{"compound": "potassium metasilicate", "space_group": "C2/c, No. 15", "method": "rev-vdW-DF2", "mean electron effective mass [m_e]": 0.53}
{"compound": "Sn2SSe", "space_group": "Pmm2, No. 25", "method": "DFT (PBEsol)", "volume [Å³/atom]": 25.2}
{"compound": "Ru4GeP", "space_group": "P4mm, No. 99", "method": "DFT (PBEsol)", "remark": "doubtful: the average over energy may be far from the value at the Fermi level itself, and can even change the other way", "density of states within about 0.2 eV of the Fermi level [states/eV per atom]": 1.042}
{"compound": "ZnI2O6", "space_group": "P2_1, No. 4", "system": "-0.75% (001) biaxial strain", "method": "AM05", "remark": "doubtful: it relaxed to a cell whose proportions differ from the given one's by over 8%", "volume [Å³/atom]": 13.7}